When a Mg-for-In substitution in In2ZnTeSe3 (space group P1, #1) (site 1a at 0.49 0.52 0.0) is calculated with r²SCAN+rVV10 with HSE06 band edges (remark: further charges may be stable), the no. of unpaired electrons for defect charge 0 is 1 and the no. of unpaired electrons for defect charge -1 is 0.00.
We ran r²SCAN with HSE06 band edges on an In self-interstitial in brownmillerite In2Sr2O5 and found that its no. of unpaired electrons for defect charge +3 is 0.00, its no. of unpaired electrons for defect charge +2 is 1 and its no. of unpaired electrons for defect charge +1 is 0.00.
When a Pd-on-Nb antisite in Pd3Nb2Se8 (space group Pbam, #55) is calculated with r²SCAN with HSE06 band edges, the no. of unpaired electrons for defect charge +1 is 2 and the no. of unpaired electrons for defect charge 0 is 1.
We ran r²SCAN+rVV10 with HSE06 band edges on the H vacancy in C19H20O (space group Cmc21, #36) (site 8b at 0.09 0.03 0.13) and found that its no. of unpaired electrons for defect charge +1 is 0.00, its no. of unpaired electrons for defect charge 0 is 1 and its no. of unpaired electrons for defect charge -1 is 0.00.
We ran r²SCAN with HSE06 band edges on an O-for-P substitution in ordered BeGeAs1.5P0.5 (space group C2, #5) and found that its no. of unpaired electrons for defect charge +1 is 0.00, its no. of unpaired electrons for defect charge 0 is 1, its no. of unpaired electrons for defect charge -1 is 0.00 and its no. of unpaired electrons for defect charge -2 is 1.
We ran r²SCAN with HSE06 band edges on an O self-interstitial in Cd2B2O5 (space group P-1, #2) and found that its no. of unpaired electrons for defect charge +1 is 1, its no. of unpaired electrons for defect charge 0 is 0.00, its no. of unpaired electrons for defect charge -1 is 1 and its no. of unpaired electrons for defect charge -2 is 0.00.
When a La-for-Ba substitution in SnBaS3 (space group Pnma, #62) is calculated with r²SCAN+rVV10 with HSE06 band edges (remark: further charges may be stable), the no. of unpaired electrons for defect charge +1 is 0.00 and the no. of unpaired electrons for defect charge 0 is 1.
We ran r²SCAN with HSE06 band edges on a Mg-for-Sc substitution in Sc6TeO12 (space group R-3, #148) (remark: further charges may be stable) and found that its no. of unpaired electrons for defect charge +1 is 0.00, its no. of unpaired electrons for defect charge 0 is 1 and its no. of unpaired electrons for defect charge -1 is 0.00.
When a Zr-for-Sc substitution in ScY3O6 (space group Cmc21, #36) is calculated with r²SCAN with HSE06 band edges, the no. of unpaired electrons for defect charge +1 is 0.00, the no. of unpaired electrons for defect charge 0 is 1 and the no. of unpaired electrons for defect charge -1 is 2.
When As on Si's site in orthorhombic SiSe2 (space group Ibam) is calculated with r²SCAN+rVV10 with HSE06 band edges, the no. of unpaired electrons for defect charge +1 is 0.00, the no. of unpaired electrons for defect charge 0 is 1 and the no. of unpaired electrons for defect charge -1 is 0.00.
We ran r²SCAN with HSE06 band edges on Mg on Cu's site in CuNbO3 (space group C2/m) (site 4i at 0.22 0 0.21) (remark: further charges may be stable) and found that its no. of unpaired electrons for defect charge +1 is 0.00 and its no. of unpaired electrons for defect charge 0 is 1.
We ran r²SCAN with HSE06 band edges on In on Y's site in YInF6 (space group Fm-3m) and found that its no. of unpaired electrons for defect charge 0 is 0.00 and its no. of unpaired electrons for defect charge -1 is 1.